Simulation summary

a single Cu adatom at a B step (with a triangular microfacet) of Pd(111) was studied in transition-state theory on r2SCAN+rVV10 with PBEsol's prefactor (remark: this method missed its lab check on barriers; the slab's magnetism may be an artefact), where its rate per path of hopping along the step's foot (25 °C) equals 1e+06 s⁻¹, its rate per path of hopping along the step's foot (100 °C) equals 1.9e+07 s⁻¹, its rate per path of hopping along the step's foot (250 °C) equals 5.6e+08 s⁻¹ and its rate per path of hopping along the step's foot (400 °C) equals 3.6e+09 s⁻¹.